O_i near the a-Al2O3/a-InGa3Zn2O8 interface, charge-dependent bonding (+1: 1 Al + 1 O, -2: 4 Al), 3.6 Å within a-Al2O3 from interface 1
functional: DFT-r2SCAN
remark: one site in one model; one charge is only metastable; the glass itself may hold the carrier; the same calculation in HSE06 missed its lab check
(+1/0) charge transition level above the VBM of amorphous InGa3Zn2O8: 0.09 eV

Zn substituting for Hf near the a-HfO2/a-InGa3Zn2O8 interface, 5.6 Å from interface 2 in a-HfO2, coordinated by 7 O
functional: DFT-HSE06
remark: one site in one model; includes a wider rearrangement of the stack; involves a charge at which the stack's own anions bond to each other; not converged with the cell's size; this method missed its lab check
(0/-2) charge transition level above the VBM of amorphous InGa3Zn2O8: 1.35 eV
trap depth below the conduction band of amorphous InGa3Zn2O8, 0/-2 transition: 1.51 eV
(0/-2) charge transition level above the VBM of amorphous HfO2: 1.25 eV
trap depth below the conduction band of amorphous HfO2, 0/-2 transition: 4.31 eV